Simulation summary

When oxygen interstitial close to the amorphous HfO2/amorphous InGaZn4O7 interface (1.0 Å from interface 2 in a-InGaZn4O7, bonded to 2 O for q = +2 and to 2 Hf + 1 Zn for q = -2) is calculated with r2SCAN (remark: one site in one model; shallow levels aren't counted; includes a wider rearrangement of the stack; the defect moves or rebonds away from this site; its depth differs with its charge), the q(E_F = E_VBM), a-InGaZn4O7 is 2 e and the equilibrium charge state at E_F = E_C in a-InGaZn4O7 is -2 e.